{"compound": "TlNO₂", "space_group": "P3₁21", "method": "vdW-DF", "electron band mass [m_0]": 1.31}